Simulation summary

| Compound | Symmetry | Functional | Remark | Result |
|---|---|---|---|---|
| Cu2La3Pd4 | No. 12 | r2SCAN | - | ħω_p 3.37 eV; Fermi velocity vF (rms) 5.05 ×10⁵ m/s; ρλ 23.0 ×10⁻¹⁶ Ω m²; smallest intraband plasma frequency 2.82 eV; largest principal plasma frequency 3.63 eV; product of resistivity and electron mean free path along the most favourable axis 19.5 ×10⁻¹⁶ Ω m² |
| CuRu2Y6 | No. 71 | r2SCAN | - | average net Bader charge per Y atom 1.14 e; average net Bader charge per Ru atom -2.43 e; average net Bader charge per Cu atom -1.96 e |
| Cr2P2Sr | No. 139 | r2SCAN | - | interband part of Im ε(ω) at a photon energy of 0.5 eV 24; interband part of Im ε(ω) at a photon energy of 0.75 eV 20; interband part of Im ε(ω) at a photon energy of 1 eV 16; interband part of Im ε(ω) at a photon energy of 1.25 eV 11; interband part of Im ε(ω) at a photon energy of 1.5 eV 9.5; interband part of Im ε(ω) at a photon energy of 2 eV 8.3 |
| C2GdRu | No. 63 | r2SCAN | - | ε′(633 nm) 4.1; imaginary permittivity ε″ at 633 nm 17 |
| Cu5PdZn2 | No. 55 | r2SCAN | - | PDOS(EF) of palladium 4d orbitals per eV per atom of Pd 0.21; PDOS(EF) of copper 3d orbitals per eV per atom of Cu 0.11; PDOS(EF) of zinc 3d orbitals per eV per atom of Zn 0.006 |
| Tl4HgCl4 | I4/m | r²SCAN shifted to the HSE06 gap+SOC | - | refractive index in the long-wavelength limit 2.25; high-frequency dielectric constant ε∞ 5.04; n(589 nm) 2.47; Δn (long-wavelength limit) 0.207; birefringence (λ = 589 nm) 0.335; direct absorption edge (α = 1 μm⁻¹) 2.55 eV |
| Ta5Mn24 | I-43m | r2SCAN | - | shear modulus μ 74.2 GPa; Young modulus 172 GPa; lateral contraction ratio ν 0.16; ρ 9.00 g/cm3; bulk modulus (K) 83.2 GPa; universal anisotropy index A^U 0.31 |
| GeS2Sc3 | No. 71 | r2SCAN | metallic, and in good metals electrons carry most of the heat | κel at 300 K from the Wiedemann–Franz relation 39 W/mK; bulk modulus divided by modulus of rigidity 1.43; longitudinal elastic wave velocity (vl) 6.75 km s⁻¹; transverse sound velocity 4.06 km s⁻¹; Debye-averaged speed of sound 4.49 km s⁻¹; TD 502 K; lower limit of lattice thermal conductivity 1.2 W/mK |
| CRh3Zn | No. 221 | r2SCAN | - | ε′(633 nm) -4.0; imaginary permittivity ε″ at 633 nm 36 |
| AsNi2Te2 | No. 194 | r²SCAN+rVV10 | - | Te 5s orbital occupancy per atom 1.9; tellurium 5s band centre (filled states only, Fermi level at zero) -11.68 eV; Te 5p orbital occupancy per atom 4.2; tellurium 5p band centre (filled states only, Fermi level at zero) -3.46 eV |
| BaF6Hf | No. 67 | r2SCAN | - | average net Bader charge per Ba atom 1.77 e; average net Bader charge per Hf atom 2.94 e; average net Bader charge per F atom -0.78 e |
| MnIr5 | Amm2 | r2SCAN | - | Mn-projected spin moment magnitude from a calculation with spin-orbit coupling 3.45 Bohr magnetons |